* beta-Ga2O3 (C2/m) containing 3.2×10²¹ manganese atoms per cubic centimeter in place of 8.33% of its gallium atoms, neutral dopant in a periodic supercell, site coordinated by 6 O, undoped r2SCAN lattice parameters, C_s site symmetry, without SOC: LAK on r2SCAN geometries (remark: not checked against measurements; another form is close in energy, and other methods may prefer it) manganese character of the conduction band edge 2.2 %, CBM spin splitting (minority − majority) 0.028 eV
* beta-Ga2O3 (C2/m) containing 1.6×10²¹ manganese atoms per cubic centimeter in place of 4.17% of its gallium atoms, neutral dopant in a periodic supercell, site coordinated by 6 O, undoped r2SCAN lattice parameters, C_s site symmetry, without SOC: TASK on r2SCAN geometries (remark: not checked against measurements; another form is close in energy, and other methods may prefer it) manganese character of the conduction band edge 0.6 %, CBM spin splitting (minority − majority) 0.029 eV